First-principles data

Within DFT (PBEsol), the (101̄0) facet of Ta₃V₃Rh₂ intermetallic [R32] (8.0 Å thin film) is found to have a work function of 4.20 eV.